Computed values

* In2Cr2O7 (C2/m): r2SCAN+U magnetic moment 0.0 μB per atom
* Ag2CuSbO4 (P1): r2SCAN+rVV10 (remark: the magnetic order is undecided) magnetic moment 0.1 μB per atom
* ScFe4Ga8 (I4/mmm): r2SCAN volume 14 Å³ per atom
* Fe2PdSb6 (P2_1): r2SCAN+rVV10 shear modulus 63 GPa, Young's modulus 155 GPa
* KP3I4 (P2_1/c): diffusion Monte Carlo on cohesion (with LDA's fixed nodes) cohesive energy by diffusion Monte Carlo 2.45 eV per atom
* Be4CN4 (P-43m): r2SCAN computed band gap 3.1 eV
* iron monosilicide (FeSi) (P2_1/c), (001)-oriented surface: r2SCAN surface energy 1.8 J/m²
* AsF3 (Pna21): r2SCAN+rVV10 formation energy -2.3 eV per atom
* Pd15P2 (R-3), (3-1-21) surface: r2SCAN surface energy 1.5 J/m²
* MnNi2Bi (C2/m): r2SCAN+rVV10 magnetic moment 0.7 μB per atom
* SrCu3SbO5 (P2_1): r2SCAN density 5.75 g/cm³, energy above competing phases 80 meV/atom, cohesive energy 4.46 eV/atom
* Ga2Te (I41/amd): r2SCAN+rVV10 magnetic moment 0.0 μB per atom
* Mo2O3 (Immm): r2SCAN+U formation energy -1.8 eV per atom
* Ta5Ni4Se2 (I4/mmm): r2SCAN+rVV10 volume 16 Å³ per atom
* Co3Ru (P6_3/mmc), double counting: fixed, bands: pbesol, kelvin: 600: PBEsol+DMFT at 600 K with a fixed double counting magnetic ions' share of the states at the poorer edge of the gap by DMFT, taken as 0 if there is no gap or a wide band sets it 0.00 %
* ZnFe3N4 (P-43m), double counting: following, bands: pbesol, kelvin: 600: PBEsol+DMFT at 600 K magnetic ions' share of the states at the poorer edge of the gap by DMFT, taken as 0 if there is no gap or a wide band sets it 0.00 %
* monoclinic indium monoselenide (C2/m): HSE06 computed band gap 1.6 eV; vs measured: InSe (phase not stated): band gap = 1.26 eV
* Mn4Co3Ge (P-6m2): r2SCAN gain of a spin spiral over the lowest collinear order 0.0 meV per magnetic atom, twist of the spin spiral 0 ° per nm, angle from collinear of the spiral's nearest spins that turn 0.00 °, share of a twist's cost that competing couplings take away 40 %
* Gd2TiO5 (Pnma): r2SCAN (remark: the magnetic order is undecided) magnetic moment 0.0 μB per atom
* Ag2TcBr6 (P-31m): r2SCAN volume 27 Å³ per atom
* Ba3Fe4Zn2As4P2 (I4/mmm): r2SCAN density 5.87 g/cm³, energy above competing phases 17 meV/atom, cohesive energy 3.83 eV/atom, states at Fermi level 0.04 per eV per atom
* Cu2GaBS4 (I-42m): HSE06 computed least direct gap 1.90 eV
* BiCrBPTe6 (P1): r2SCAN computed band gap 0.9 eV
* perovskite calcium metaplumbate: r2SCAN bulk modulus 130 GPa